HfTa2C in Cmmm, Cmmm atomic arrangement with 44% mixed pairs by PBEsol → N(E) within ~0.4 eV of EF 0.514 states/eV per atom, energy relative to the Cmmm ordering with 67% unlike pairs 138.4 meV per atom
LiC12, two-dimensional (2D) nanosheet by r2SCAN+rVV10 → N(E) within ~0.2 eV of EF 0.161 states/eV per atom
C3H7PO2 in P-1, at 2 gigapascals by r2SCAN+D3(BJ) → mh* (harmonic average over directions) 1.845 m_e
PtInPb in P4/nmm by LAK → N(E) within ~0.2 eV of EF 0.334 states/eV per atom